Formula & System & Method & Remark & Minimum Zn–O bond length [Å] & Zn-O bond length (max) [Å] & Length of the Zn-F bond to the adsorbed species [Å] \\
\hline
bare amorphous InGaZnO$_{4}$ substrate & surface Zn atom (bonded to 3 O, and to F of the adsorbate; 1.6 Å below the adsorbate-free surface's top heavy atom) beside intact adsorbed WF6, at a coverage of 0.86/nm² & r2SCAN+rVV10 & one small patch, and a learned potential made the glass; partly dissociated, with a bond stretched by over 18%; a bond of the surface opens & 1.90 & 2.06 & 2.19 \\